NiCu₆Zn₈ (space group Pm-3m, No. 221) was studied in r2SCAN, where its shear modulus equals 35 GPa and its Young's modulus equals 96 GPa.
perovskite YGaO₃ (space group Pnma, No. 62) was studied in r2SCAN, where its shear modulus equals 94 GPa and its Young's modulus equals 244 GPa.
Pt₃Tl₂ (space group P6₃/mmc, No. 194) was studied in r2SCAN, where its shear modulus equals 25 GPa and its Young's modulus equals 70 GPa.
Within r²SCAN+rVV10, NaTaN2 (space group R-3m) is found to have a shear modulus of 111 GPa and a Young's modulus of 267 GPa.
Within r2SCAN, NiAs-type aluminium arsenide (space group P6₃/mmc, No. 194) is found to have a shear modulus of 42 GPa and a Young's modulus of 110 GPa. As measured, AlAs (F-43m) has a shear modulus of 42.4 GPa and a Young's modulus of 116 GPa.
CsBa₁₆O₁₆ (space group Cmmm, No. 65) was studied in r²SCAN+rVV10, where its shear modulus equals 13 GPa and its Young's modulus equals 32 GPa.
Within r2SCAN, Fe₇Au (space group P4/mmm, No. 123) is found to have a shear modulus of 34 GPa and a Young's modulus of 96 GPa.
Within r²SCAN+rVV10, Be4SeS3 (space group P-43m) is found to have a shear modulus of 67 GPa and a Young's modulus of 162 GPa.
Within r2SCAN, W2Tc3 (space group P42/mnm) is found to have a shear modulus of 118 GPa and a Young's modulus of 315 GPa.
Within r2SCAN, Be₂BPN₄ (space group I-42m, No. 121) is found to have a shear modulus of 243 GPa and a Young's modulus of 566 GPa.
Mg15ZnS16 (space group Im-3m) was studied in r2SCAN, where its shear modulus equals 57 GPa and its Young's modulus equals 138 GPa.
Within r²SCAN+D4, zeta-vanadia is found to have a shear modulus of 33 GPa and a Young's modulus of 82 GPa.